Computed values

According to LAK on r²SCAN geometries, an O atom (bonded to 3 In; 2.96 Å from the defect) at an O vacancy holding one H (charge -1; as H on metal; the missing O was bonded to 3 In and 1 Ga; nearest metals Ga at 1.3 Å, In at 1.7 Å, In at 2.6 Å, In at 2.6 Å and In at 3.7 Å) in amorphous InGaO_x (In/Ga = 3/1) (remark: such values missed their lab check; a learned potential made the glass; metals trap two of the electrons, and in HSE06 such forms are almost never as stable as charge +1) has an electric quadrupole coupling constant C_Q of the O-17 nucleus of 4.40 MHz.
According to harmonic transition-state theory on r²SCAN+rVV10//rev-vdW-DF2, the reaction SiH2Cl2* → SiH2Cl* + Cl* on Si-terminated CoSi2(111) precovered with 6.3 CH2CHCH2 per nm² (1.12 nm² cell) (remark: the same calculation in rev-vdW-DF2 missed its lab check on clean surfaces' barriers; the surface itself rearranges; the layer rearranges into a higher form than its reference, and a lower one may exist; the search may have missed a lower arrangement of the layer; only an estimate, as no saddle converged) has a log10 of the forward rate constant in s⁻¹ at 200 °C of -68.4, a log10 of the forward rate constant in s⁻¹ at 300 °C of -54.6, a log10 of the forward rate constant in s⁻¹ at 400 °C of -44.9 and a log10 of the reverse rate constant in s⁻¹ at 300 °C, per site at unit coverages of -44.9.